Calculated properties

Q: What does optB88-vdW//PBE0-D3(BJ) give for the gas-phase reaction PhMe → cyclo[CCHCHCHCHCH] + CH3 (remark: not checked against measurements)?
A: The 298 K enthalpy of reaction is 415.2 kJ/mol.

Task: estimate the r2SCAN+rVV10 result for GeH4 on an unpassivated rutile SnO2(110) surface (molecular adsorbate, areal density 0.78 nm⁻²) (remark: at best metastable, as a reacted form is lower in r2SCAN+rVV10).
Answer: closest bonding distance of adsorbate H to surface Sn 2.06 Å and largest change in Ge-H bond length on adsorption 0.062 Å

Q: What does r2SCAN give for substitutional Ga on the B site (GaB) in cubic boron arsenide (space group F-43m, cubic)?
A: The d_NN(Ga–As) at q = 0 is 2.27 Å and the off-center distance of the Ga dopant, charge state 0 is 0.02 Å.

Q: What does r2SCAN+rVV10 give for a gain peak (mostly the antisymmetric N-C stretch of CH3 bonded to N) in the infrared difference spectrum (after less before, reacting groups only, field normal to the surface, 20 cm-1 line width) of the step Si-H* + HfCp(NMe2)3 → Si-Hf(C5H5)(NMe2)2* + HNMe2 on H–Si(100)(2×1) with one Si–H bond per dimer atom (simulation cell of 1.2 nm²) (remark: the product may have lower forms)?
A: The ω_harm is 1178 cm-1.

Q: What does optB88-vdW//rev-vdW-DF2 give for SiH2F/C49-TiSi2(021) (Si-terminated, a < c < b) (remark: the same calculation in rev-vdW-DF2 missed its lab check)?
A: The formation energy E_f with respect to gaseous HF, SiH4 and H2 is -2.01 eV.

Q: What does r2SCAN give for an In atom (bonded to 6 O; 3.61 Å from the defect) at an O vacancy (charge 0; the missing O was bonded to 2 In and 1 Ga; nearest metals Ga at 1.6 Å, In at 2.2 Å, In at 2.6 Å, Ga at 3.0 Å and In at 3.6 Å) in non-crystalline In-Ga oxide of metal composition In:Ga = 3:1 (remark: not checked against measurements; a learned potential made the glass; with the core hole its sign may differ)?
A: The In 1s BE shift (initial state only) vs. mean In BE of the defect-free film is -0.27 eV and the initial-state In 1s core-level binding energy shift relative to the same atom in the defect-free structure is 0.00 eV.

Task: estimate the PBEsol + dilute-defect thermodynamics result for Zr2Si (dizirconium silicide) (space group I4/mcm, tetragonal) (off-stoichiometric, +0.2 at.% Zr) (remark: the same calculation in r2SCAN missed its lab check on diffusion in compounds).
Answer: effective activation energy of Si vacancy diffusion along the c axis at 300 °C (formation + migration) 2.03 eV, effective activation energy of Zr vacancy diffusion along the c axis at 300 °C (formation + migration) 6.53 eV, total effective activation energy Q_c for diffusion parallel to the c axis by the Zr antisite/vacancy defect pair at 300 °C, sum of formation and migration terms 2.09 eV, effective E_a of diffusion by the divacancy mechanism at 300 °C, c direction, sum of formation and migration energies 5.55 eV, effective activation energy of Si interstitial diffusion along the c axis at 300 °C (formation + migration) 6.36 eV and effective activation energy of Zr interstitial diffusion along the c axis at 300 °C (formation + migration) 5.39 eV

Task: estimate the ωB97M-V//ωB97X-D3(BJ) result for the gas-phase dissociation CoCp(CO)(NH3)⁺ → CoCp(CO) + NH3⁺ (remark: not checked against measurements).
Answer: reaction energy for dissociation at 0 K 4.87 eV

Task: estimate the PBEsol on rescaled r2SCAN geometries result for cleavage along the (01-12) plane of LiNbO3 (LN) (space group R3c, rhombohedral) (LiNbO3 prototype, cleavage through the 0.98 Å interlayer gap, complementary Li and O terminations) (remark: not checked against measurements; may depend on the slab's thickness).
Answer: relaxed work of separation W_sep in the 1×1 surface cell (both surfaces combined) 1.652 J m-2 and rigid W_sep (both faces together, unrelaxed) 2.52 J m-2

Q: What does PBE0-D3(BJ) give for the gas-phase reaction Mg(NEtMe)2 + NH3 → Mg(NH2)(NEtMe) + HNEtMe (remark: not checked against measurements)?
A: The molar enthalpy of reaction, Δ_rH_m, at 298 K is 0.8 kJ/mol and the entropy of reaction, ΔS_rxn (T = 298 K, P = 1 bar) is 43 J/(mol K).

Q: What does RPBE on rescaled r2SCAN geometries give for a free-standing wire, 0.44 nm across and running along [0001], of TaN (tantalum mononitride) (space group P-6m2, hexagonal) (wire stoichiometry Ta2N2, 4 atoms in the 1D unit cell) (remark: not checked against measurements)?
A: The excess energy with respect to bulk at 0 K is 1.866 eV per atom and the surface excess energy based on nominal area at 0 K is 2.97 J m-2.

Task: estimate the LAK on r2SCAN geometries result for an O atom (bonded to 3 Ga; 2.52 Å from the defect) at an O vacancy (charge +2; the missing O was bonded to 3 Ga; nearest metals Ga at 2.2 Å, Ga at 2.4 Å, Ga at 2.7 Å, Ga at 3.4 Å and Ga at 3.5 Å) in Ga2O3 with an amorphous structure (remark: such values missed their lab check; a learned potential made the glass).
Answer: ¹⁷O quadrupole coupling constant (C_Q) 4.29 MHz

Task: estimate the DD-r2SCAN result for substitutional Re on the Ga site (ReGa) in InGaZnO4 (IGZO) (space group P2/m, monoclinic) (cation-ordered cell, M = 0 μB at charge +4, M = 1 μB at charge +3) (remark: an unsure charge correction).
Answer: (4+/3+) charge transition level above the VBM 1.03 eV and (4+/3+) charge transition level below the CBM 3.05 eV

Q: What does HSE06 on r2SCAN geometries give for B-doped 3C-SiC (F-43m) with 6.25% of the C sites substituted (3.0×10²¹ cm⁻³) (periodically doped with neutral impurities, r2SCAN cell parameters from before doping, excluding SOC) (remark: not checked against measurements)?
A: The distance of the Fermi level below the top of the valence band when as many holes are added to the undoped host's rigid bands is 0.271 eV and the Fermi-level DOS of the undoped crystal in the rigid-band approximation (RBA) at the same hole density p is 1.5e+22 per eV per cm³.

Q: What does HISS give for interstitial O in amorphous Ga-Zn oxide (Ga:Zn = 2:1) (at a site where it rests at charge 0 as a peroxide ion, with O bonded to Zn at 1.94 Å, Ga at 2.20 Å, and O bonded to Ga at 1.90 Å, Zn at 2.00 Å, Fermi level at the conduction band minimum, against ½O2) (remark: a learned potential made the glass; not checked against measurements, and a related check on crystals missed; a single hole may be bound too weakly; one site in one model)?
A: The formation energy in charge state -1 is -0.15 eV.

Task: estimate the ωB97M-V//PBE0-D3(BJ) result for gaseous ReCl(CO)5.
Answer: spin multiplicity of the lowest-energy spin state 1